{"formula": "bare W(110)", "case": "reaction [C2H6N]* + HfI4 → I* + [C2H6N]HfI3 at a full inhibitor layer of bis(dimethylamino)dimethylsilane (bound by SiMe2(NMe2)2 → SiC4H12N* + C2H6N*; 1.3 per nm²), 1.48 nm² cell, gas at 10 Pa", "xc": "transition-state theory on r2SCAN+rVV10", "remark": "not checked against measurements; an unconfirmed saddle; with estimated vibrations", "log₁₀ of the net reaction rate per surface site (s⁻¹) at 250 °C, side reactions ignored": -3.9, "log₁₀ of the net reaction rate per surface site (s⁻¹) at 350 °C, side reactions ignored": -3.6}
{"formula": "amorphous HfO2 with 6.7 OH per nm²", "case": "reaction O-H* + Hf(NMe2)4 → O-Hf(NMe2)3* + HNMe2 (Hf(NMe2)4 = tetrakis(dimethylamido)hafnium) at a full inhibitor layer of p-toluidine (bound by toluidine + OH* → C7H8N* + H2O; 4.2 per nm²), 1.19 nm² cell, gas at 10 Pa", "xc": "transition-state theory on ωB97M-V//r2SCAN+rVV10", "remark": "not checked against measurements; from a constrained structure, not a true saddle; one patch of a glass that a learned potential made; the final products' energy is unknown; with estimated vibrations", "log₁₀ of the net reaction rate per surface site (s⁻¹) at 150 °C, side reactions ignored": -65.1, "log₁₀ of the net reaction rate per surface site (s⁻¹) at 250 °C, side reactions ignored": -53.7, "log₁₀ of the net reaction rate per surface site (s⁻¹) at 350 °C, side reactions ignored": -45.9}
{"formula": "bare Cu(111)", "case": "reaction TiI4 → TiI3* + I* at a full inhibitor layer of aniline (bound by aniline → C6H6N* + ½ H2; 5.4 per nm²), less one molecule per cell,, 1.48 nm² cell, gas at 10 Pa", "xc": "transition-state theory on rev-vdW-DF2//r2SCAN+rVV10", "remark": "not checked against measurements; the product can fall back, so it assumes a further step that takes 1 s; with estimated vibrations", "log₁₀ of the net reaction rate per surface site (s⁻¹) at 250 °C, side reactions ignored": -11.2, "log₁₀ of the net reaction rate per surface site (s⁻¹) at 400 °C, side reactions ignored": -11.5, "log₁₀ of the net reaction rate per surface site (s⁻¹) at 550 °C, side reactions ignored": -11.7}
{"formula": "bare TiN(100)", "case": "reaction [C2H6N]* + Ru(EtCp)(NC4H4) → EtCp* + [C2H6N]Ru(NC4H4) (Ru(EtCp)(NC4H4) = (ethylcyclopentadienyl)(pyrrolyl)ruthenium) at a full inhibitor layer of bis(dimethylamino)dimethylsilane (bound by SiMe2(NMe2)2 → SiC4H12N* + C2H6N*; 1.1 per nm²), 1.78 nm² cell, gas at 10 Pa", "xc": "transition-state theory on optB88-vdW//r2SCAN+rVV10", "remark": "not checked against measurements; from a constrained structure, not a true saddle; its electronic state is in doubt; the final products' energy is unknown; with estimated vibrations", "log₁₀ of the net reaction rate per surface site (s⁻¹) at 150 °C, side reactions ignored": -36.9, "log₁₀ of the net reaction rate per surface site (s⁻¹) at 250 °C, side reactions ignored": -30.1, "log₁₀ of the net reaction rate per surface site (s⁻¹) at 350 °C, side reactions ignored": -25.4}
{"formula": "amorphous SiO2 with 4.1 OH per nm²", "case": "reaction O-H* + MoO2Cl2 → O-MoO2Cl* + HCl at a full inhibitor layer of (dimethylamino)dimethyl(3,3,3-trifluoropropyl)silane (bound by SiMe2(C2H4CF3)(NMe2) + H* → SiC5H10F3* + C2H7N; 2.1 per nm²), 1.45 nm² cell, gas at 10 Pa", "xc": "transition-state theory on rev-vdW-DF2//r2SCAN+rVV10", "remark": "not checked against measurements; an unconfirmed saddle; one patch of a glass that a learned potential made; the slab has a lower form; with estimated vibrations", "log₁₀ of the net reaction rate per surface site (s⁻¹) at 250 °C, side reactions ignored": -5.9, "log₁₀ of the net reaction rate per surface site (s⁻¹) at 400 °C, side reactions ignored": -4.8, "log₁₀ of the net reaction rate per surface site (s⁻¹) at 550 °C, side reactions ignored": -4.1}
{"formula": "bare Ru(0001)", "case": "reaction Hf(NMe2)4 → C8H23HfN4* + H* (by C-H scission; Hf(NMe2)4 = tetrakis(dimethylamido)hafnium) at a full inhibitor layer of p-toluidine (bound by toluidine → C7H8N* + ½ H2; 1.9 per nm²), less one molecule per cell,, 1.57 nm² cell, gas at 10 Pa", "xc": "transition-state theory on rev-vdW-DF2//r2SCAN+rVV10", "remark": "not checked against measurements; with estimated vibrations", "log₁₀ of the net reaction rate per surface site (s⁻¹) at 150 °C, side reactions ignored": 4.1, "log₁₀ of the net reaction rate per surface site (s⁻¹) at 250 °C, side reactions ignored": 4.1, "log₁₀ of the net reaction rate per surface site (s⁻¹) at 350 °C, side reactions ignored": 4.0}
{"formula": "amorphous Si3N4 with 4.3 NH2 and 4.3 NH per nm², carrying the product of RuCpEt(CO)2 → RuC9H10O2* (with new covalent bonds)", "case": "reaction Ru(C5H5)Et(CO)2* + H2 → RuHEt(CO)2* + CpH, 1.16 nm² cell, gas at 10 Pa", "xc": "transition-state theory on rev-vdW-DF2//r2SCAN+rVV10", "remark": "not checked against measurements; its edge-sharing tetrahedra may be unusually reactive; one patch of a glass that a learned potential made; the reference surface relaxed to a lower form; the slab has a lower form", "log₁₀ of the net reaction rate per surface site (s⁻¹) at 150 °C, side reactions ignored": -16.8, "log₁₀ of the net reaction rate per surface site (s⁻¹) at 250 °C, side reactions ignored": -13.0, "log₁₀ of the net reaction rate per surface site (s⁻¹) at 350 °C, side reactions ignored": -10.4, "log₁₀ of the net reaction rate per surface site (s⁻¹) at 450 °C, side reactions ignored": -8.5}
{"formula": "bare amorphous Al₂O₃ surface", "case": "reaction Ru(tmm)(CO)3 → Ru(tmm)(CO)2* + CO (Ru(tmm)(CO)3 = tricarbonyl(trimethylenemethane)ruthenium) at a full inhibitor layer of aniline (bound by aniline → C6H6N* + H*; 2.7 per nm²), less one molecule per cell,, 1.11 nm² cell, gas at 10 Pa", "xc": "transition-state theory on r2SCAN+rVV10", "remark": "not checked against measurements; an unconfirmed saddle; one patch of a glass that a learned potential made; with estimated vibrations", "log₁₀ of the net reaction rate per surface site (s⁻¹) at 150 °C, side reactions ignored": -13.1, "log₁₀ of the net reaction rate per surface site (s⁻¹) at 250 °C, side reactions ignored": -10.5, "log₁₀ of the net reaction rate per surface site (s⁻¹) at 350 °C, side reactions ignored": -8.7}